DFT results

Compound, Space group, System, Functional, Remark, Result
w-AlN, -, "W incorporated on the Al sublattice, charge 0, spin 3/2, about Cs symmetry, nucleus: N with 3 Al at 1.86 to 1.88 Å and 1 W at 2.18 Å, 2.18 Å from the atom with the most spin", PBEsol on HSE06 geometries, the ground state is unsure, isotropic ¹⁴N hyperfine coupling a 7.70 MHz; axial ¹⁴N hyperfine coupling b (A∥ = a + 2b) 0.56 MHz; quadrupole coupling eQVzz/h of ¹⁴N 0.30 MHz; net spin on the atom (in its Voronoi cell) 0.163 electrons
h-BN, "P63/mmc, hexagonal", "O-N pair (O(N)–N(B)), at the measured lattice, charge 0, spin 1/2, about Cs symmetry, nucleus: N with 1 N at 1.39 Å and 2 B at 1.44 to 1.48 Å, 1.39 Å from the atom with the most spin, mean of 2 alike", HSE, -, isotropic ¹⁴N hyperfine coupling a -2.53 MHz; axial ¹⁴N hyperfine coupling b (A∥ = a + 2b) 3.40 MHz; quadrupole coupling eQVzz/h of ¹⁴N 3.64 MHz; field-gradient asymmetry η 0.39; net spin on the atom (in its Voronoi cell) 0.058 electrons; net s spin on the atom (in its PAW sphere) -0.001 electrons